crystal  space group  system  method  result
BaSiP$_{2}$  I$\bar{4}$2d, tetragonal  -  DFT (r2SCAN)  energy of formation -0.84 eV per atom
SrP$_{3}$  C2/m, monoclinic  -  hybrid DFT (HSE06)  calculated least direct gap 0.96 eV
Mg$_{2}$ZnS$_{3}$  Cc, monoclinic  temperature: 300  hybrid DFT (HSE06)  lattice thermal conductivity in its best direction at 300 K by the Boltzmann equation in HSE06 13.94 W/(m K); mean lattice thermal conductivity with one isotope of each element at 300 K by the Boltzmann equation in HSE06 13.29 W/(m K); share of the heat-carrying phonons' scattering that is by four-phonon collisions at 300 K by the Boltzmann equation in HSE06 8.0 %; free path beyond which half of the heat is carried at 300 K by the Boltzmann equation in HSE06 110.0 nm; lattice thermal conductivity along a at 300 K by the Boltzmann equation in HSE06 13.44 W/(m K); lattice thermal conductivity along b at 300 K by the Boltzmann equation in HSE06 11.61 W/(m K)
ZnMnSi2O6  C2/c  -  DFT (r2SCAN)  energy of formation -2.53 eV per atom
BeCdSi$_{2}$P$_{4}$  I$\bar{4}$, tetragonal  -  DFT (r2SCAN)  energy of formation -0.32 eV per atom
MgCdZn$_{2}$S$_{4}$  Pc, monoclinic  (210) face  DFT (r2SCAN)  surface energy 0.51 J/m²
YCuTe$_{2}$  P2/m, monoclinic  -  HSE06 with independent particles  electronic permittivity by independent particles on HSE06's bands 9.43; absorption coefficient at 248 nm on HSE06's bands 92.50 per μm
RbAlF$_{4}$  P$\bar{6}$2m, hexagonal  -  a fit to the RPA's screening (on r²SCAN's bands)  inverse range of the screening 1.46 Å⁻¹